Computed values

| Compound | Space group | Case | Functional | Remark | Result |
|---|---|---|---|---|---|
| Ca$_{3}$Ag | P$\bar{6}$m2, hexagonal | - | r2SCAN+D3(BJ) | doubtful | Fermi velocity averaged over the Fermi surface 3.771 10⁵ m/s |
| HfZrMoN$_{2}$ | R3m, rhombohedral | - | r2SCAN | - | calculated energy band gap 0.00 eV |
| TaNbMn | Imma | - | r2SCAN | doubtful | atomic volume 16.2 Å3/atom |
| TaAu | Pm-3m | 1 + 1 superlattice | EAM (force field) | doubtful: the cell is unstable against strain in DFT | bulk modulus B 192 GPa |
| manganese telluride | P6$_{3}$/mmc, hexagonal | - | PBEsol+DMFT | not the ground state | largest local d moment surviving at long times in the paramagnet 3.572 Bohr magnetons; largest instantaneous d-shell magnetic moment 3.707 Bohr magnetons |
| ZnGe$_{4}$O$_{9}$ | C2, monoclinic | - | r2SCAN | - | calculated energy band gap 2.77 eV |
| Ti2Ru3Sb2 | R3m | - | r2SCAN+SOC | - | atomic volume 16.8 Å3/atom |
| ordered InP$_{0.875}$As$_{0.125}$ | F$\bar{4}$3m, cubic | - | PET-MAD-S 1.6+D3(BJ) (machine-learned potential) | - | formation enthalpy -0.36 eV per atom |